crystal	space group	case	functional	remark	result
Si–C scission (cluster: SiF3-CH3, model for: low-k OSG, etchant: aq. HF2⁻)	-	no further explicit waters, etchant at 1 mol/L, associative path	ωB97M-V/C-PCM//B3LYP-D4	this method missed its lab check; no saddle was found, so a constrained structure stands in for it; in ωB97M-V/SMD it lies below a neighboring minimum, so is no barrier from that side; with so few waters the separated reactants lie too high, so the etchant seems too reactive	ΔG‡(TS1) vs. separated reactants (Si–F formation, 25 °C) 25.1 kJ mol⁻¹
amorphous In-Ga-Zn oxide (In:Ga:Zn = 1:3:6)	-	O atom (neighbours Ga at 1.85 Å (which has 3 O), Ga at 1.88 Å (4 O), Zn at 1.98 Å (5 O); 2.97 Å from the defect) at an O vacancy (charge +1; the missing O was bonded to 1 In, 1 Ga and 1 Zn; nearest metals Ga at 2.1 Å, In at 2.1 Å, Zn at 2.5 Å, Zn at 3.2 Å and Ga at 3.4 Å)	LAK on r²SCAN geometries	not checked against measurements; a learned potential made the glass; this form is never the stable one in HSE06	oxygen-17 isotropic hyperfine coupling (HFC) -71.8 MHz; principal ¹⁷O hyperfine coupling constant of smallest magnitude -60.7 MHz; ¹⁷O hyperfine tensor eigenvalue of second-largest magnitude -60.8 MHz; ¹⁷O hyperfine principal value (largest in magnitude) -93.8 MHz
halite-type Al0.67Sc0.33N with gadolinium replacing 12.5% of the host cations	-	zero external stress, random alloy modelled by one Al26Sc16Gd6N48 SQS	r²SCAN+rVV10	-	V/N_cation 20.99 Å^3
dissociation of adsorbed CH3CH(CH3)O into adsorbed CH3CHCH3 and an adsorbed O atom on Al-terminated γ-TiAl(110)	-	-	RPBE//rev-vdW-DF2	-	intrinsic activation energy of the surface step, from the adsorbed reactant 1.09 eV
C	Fd-3m	Frank partial bounding an intrinsic stacking fault, Burgers vector 1/3⟨111⟩, line along ⟨110⟩, fault plane (111), core structure: 5/7 ring, with every atom fourfold, dipole array with cores 11 Å apart	r2SCAN	the same calculation in HSE06 missed its lab check	E_HOMO − E_VBM(bulk), with bulk Eg = 4.38 eV 0.13 eV; lowest unoccupied level relative to the bulk VBM (bulk band gap 4.38 eV) 3.75 eV
OH-terminated amorphous HfO2 (6.7 OH nm⁻²)	-	reaction [C2H5O]* + MoO2Cl2 → Cl* + [C2H5O]MoO2Cl at a full inhibitor layer of ethanol (bound by EtOH + OH* → C2H5O* + H2O; 5.9 per nm²), 1.19 nm² slab cell, gas phase at 10 Pa	transition-state theory on optB88-vdW//r²SCAN+rVV10	not checked against measurements; from a constrained structure, not a true saddle; in the adsorbed product the ligand only bridges to the surface; one patch of a glass that a learned potential made; the constraint may raise the top; with estimated vibrations	log₁₀ of the net reaction rate per surface site (s⁻¹) at 250 °C, side reactions ignored 0.3; log₁₀ of the net reaction rate per surface site (s⁻¹) at 400 °C, side reactions ignored 0.0; log₁₀ of the net reaction rate per surface site (s⁻¹) at 550 °C, side reactions ignored -0.1
gas-phase dissociative electron attachment e⁻ + SbCl2(NHMe) → SbCl(NHMe)⁻ + Cl	-	-	PBE0-D3(BJ)//ωB97X-D3(BJ)	not checked against measurements	thermochemical onset at 0 K 2.05 eV
bare Mo(110) surface	-	C atom (in C10H9ClHf; bonded to H, 2 C and Hf; one of 7 alike) of reacted HfCp2Cl2 (split into C10H9ClHf (on Mo), H (on Mo) and Cl (on Mo)), 0.89 nm⁻² coverage	PBEsol ΔSCF on r²SCAN+rVV10 geometries	not checked against measurements; other products may be lower	core-level C 1s binding-energy shift (relative to C bonded to H, 2 C and Hf in gaseous HfCp2Cl2, after adding the adsorbate-free surface's work function) -0.85 eV
RuAl	Pm-3m	unsupported (110) film with a thickness of 1.9 nm, made, thickness: 9 atomic layers, top-side adsorbate: ordered F at 7.9 atoms/nm², temperature: 300 K, transport direction: [001]	RPBE on rescaled r²SCAN geometries	not checked against measurements	conductance per unit width in the ballistic limit 28.0 G₀/nm; ballistic electrical conductance divided by cross-section area 1.13 ×10¹⁵ S/m²; Sharvin conductance per unit area relative to the bulk value 0.909; electrical conductivity normalized to the bulk value for the same constant relaxation time 0.703
the reaction Ta(N(CH3)2)5* → Ta(CH3NCH2)(N(CH3)2)4* + H* on N-terminated ε-TaN(10-11)	-	-	RPBE//rev-vdW-DF2	-	apparent activation energy relative to the gas-phase reactant 1.14 eV
the gas-phase reaction Ta(iBu)Cl4 → TaHCl4 + Me2C=CH2	-	-	ωB97M(2)//PBE0-D3(BJ)	not checked against measurements; the saddle lies below the separated products	ΔH‡ (298 K), one step 79.4 kJ mol⁻¹
gas-phase ligand exchange WH2Cp2 + SiH2Cl2 → WHCp2Cl + SiH3Cl	-	-	r²SCAN-D4//ωB97X-D3(BJ)	not checked against measurements	activation enthalpy at 298 K relative to the separated reactants on the singlet surface 136.3 kJ mol⁻¹